Simulation summary

## InGaZnO<sub>4</sub> quenched into the amorphous state at 270 K ps⁻¹, In atom (bonded to 6 O at 2.02 to 2.45 Å), quenched sample no. 3, free of defects
r2SCAN with semicore states results
remark: such values missed their lab check, which had only other elements; a learned potential made the glass
¹¹⁵In quadrupolar coupling constant C_Q: 376 MHz

## a-HfO<sub>2</sub> slab with 6.7 surface OH per nm², reaction O-H* + Ru(tmm)(CO)3 → O-Ru(CO)3(tmm·H)* (Ru(tmm)(CO)3 = tricarbonyl(trimethylenemethane)ruthenium) at a full inhibitor layer of trimethoxy(propyl)silane (bound by Si(nPr)(OMe)3 + H* → SiC5H13O2* + CH4O; 2.5 per nm²), less one molecule per cell,, supercell area 1.19 nm², p<sub>gas</sub> = 10 Pa
transition-state theory on ωB97M-V//r2SCAN+rVV10 results
remark: not checked against measurements; one patch of a glass that a learned potential made; with estimated vibrations
activation energy of the reaction from the adsorbed state, from the local Arrhenius slope at 250 °C: 1.64 eV
common logarithm of the forward reaction rate coefficient (per second, from the adsorbed state) at 250 °C: -3.9
lg of the reactive collision probability at the surface at 250 °C: -15.5

## SiH<sub>3</sub>Cl adsorbed on H-terminated Si(100)-(2×1) with one H per dimer atom, molecularly adsorbed at 0.85 per nm²
r2SCAN+rVV10 results
remark: not checked against measurements
energy of adsorption, negative when adsorption is favorable: -0.26 eV

## gas-phase reaction Hf(CH3O)3Cp + HOSiH2OSiH2OH → Hf(OSiH2OSiH2OH)(CH3O)3 + CpH, second reactant: a molecular model of a pair of neighbouring silanols; surface modeled: silica
r2SCAN-D4//ωB97X-D3(BJ) results
remark: not checked against measurements; a proton relay through the neighboring OH wasn't searched, and can be far lower; another of the model's groups binds in the highest saddle, which may lie too low
enthalpy of activation at 298 K (singlet pathway, from separated reactants): -26.3 kJ mol⁻¹

## hydroxylated α-Al2O3(0001), with 15.3 bridging OH per nm², reaction O-H* + W(NtBu)2(NMe2)2 → O-W(NtBu)2(NMe2)* + HNMe2 (first ligand exchange), 1.37 nm² cell
transition-state theory on HSE06-D3(BJ)//r2SCAN+rVV10 results
remark: r2SCAN+rVV10 missed its lab check on barriers; a lower path may exist
log10[k(100 °C)/s⁻¹], starting from the adsorbed state: 2.1
log10[k(200 °C)/s⁻¹], starting from the adsorbed state: 4.1
log10[k(300 °C)/s⁻¹], starting from the adsorbed state: 5.3
log10[k(400 °C)/s⁻¹], starting from the adsorbed state: 6.2

## porous organosilicate glass (SiCOH) with a CH3:Si ratio of 2:3 (Si<sub>27</sub>C<sub>18</sub>O<sub>45</sub>H<sub>54</sub> model), reaction Si-CH3 + H2 → Si-H + CH4 of one molecule with one Si-CH3 bond, one bond selected for low E<sub>product</sub>, r = 1.83 Å, θ(Si–C–X) = 110°/110°/111°, nearest neighbors of attacked Si: 3 O and 1 C, of leaving C: 3 H and 1 Si
transition-state theory on r2SCAN+rVV10 results
remark: not checked against measurements; the glass is a bond-switching model; other bonds change too; no tunnelling or back reaction
log10(A/s⁻¹) at 900 °C (ZPE term included in A): 11.5

## gas-phase EI fragmentation NbO<sub>2</sub>F + e⁻ → [NbO<sub>2</sub>]⁺ + F + 2e⁻
PBE0-D3(BJ)//ωB97X-D3(BJ) results
remark: not checked against measurements
0 K thermochemical threshold energy: 13.84 eV

## gas-phase reaction Zn(iBu)2 → ZnH(iBu) + Me2C=CH2
ωB97M(2)//PBE0-D3(BJ) results
remark: not checked against measurements
reaction enthalpy change, ΔH<sub>rxn</sub> (298 K): 94.6 kJ mol⁻¹

## a Si vacancy near the interface of Si3N4 on Si(001), 1.1 Å into the Si from interface 2, at a site bonded to 2 N + 2 Si
HSE06 results
remark: one site in one model; includes a wider rearrangement of the stack; this method missed its lab check
energy level above the valence band of silicon for a vertical change of charge state from -1 to -2: 1.21 eV
E(q = -2, geometry of q = -1) − E(q = -2, relaxed geometry): 0.34 eV
energy level above the valence band of silicon for a vertical change of charge state from -2 to -1: 0.58 eV
E(q = -1, geometry of q = -2) − E(q = -1, relaxed geometry): 0.29 eV
mass-weighted displacement ΔQ between charge states -1 and -2: 2.3 amu^½ Å

## monoclinic P21/c Hf<sub>0.5</sub>Zr<sub>0.5</sub>O<sub>2</sub> doped with 12.5% Ti on the cation sites, no applied stress, one SQS realization with cell contents Hf<sub>14</sub>Zr<sub>14</sub>Ti<sub>4</sub>O<sub>64</sub>
r2SCAN results
remark: not checked against measurements
calculated E<sub>gap</sub> (counting any defect levels): 3.32 eV

## a free-standing (101) film of 6 cation layers cut from rutile (P42/mnm) TiO2, 2×1 cell, with 2 × (O replaced by 2 F) on each face per 50 Å² cell
r2SCAN+rVV10 results
remark: not checked against measurements
cation Bader charge averaged over cation layer 1 on both sides (layer 1 = outermost): 2.35 e
cation Bader charge averaged over cation layer 2 on both sides (layer 1 = outermost): 2.36 e
cation Bader charge averaged over cation layer 3 on both sides (layer 1 = outermost): 2.37 e

## alpha-quartz SiO<sub>2</sub>, Li interstitial (Li<sub>i</sub>), spin magnetic moments of 0 and 1 μB in charge states +1 and 0, respectively
HSE06 results
remark: one charge is never the lowest (negative U)
mass-weighted displacement ΔQ between charge states +1 and 0: 4.55 amu^½ Å
largest single-atom relaxation between charge states +1 and 0: 0.55 Å